## Zn₃CdO₄ (P4̄3m), temperature: 300, mass of: Cd, mass: 24.3
Boltzmann equation in the hybrid HSE06, with Cd's mass set to 24.3 results
relative coherence contribution to the lattice thermal conductivity at 300 K (BTE, HSE06, mass of one element modified): 1.35 %
four-phonon scattering fraction for heat-carrying phonons at 300 K (BTE, HSE06, one element's mass changed): 9.5 %
MFP above which phonons carry half of the heat at 300 K (HSE06 Boltzmann transport, mass of one element altered): 114.2 nm
a-axis phonon thermal conductivity κph at T = 300 K from HSE06 Boltzmann transport with one element's mass artificially changed: 27.31 W/mK
κph,b (300 K, HSE06 BTE, modified mass for one atomic species): 27.31 W/mK
κ_lat,c (300 K, BTE, HSE06, mass substitution on one element): 27.31 W/mK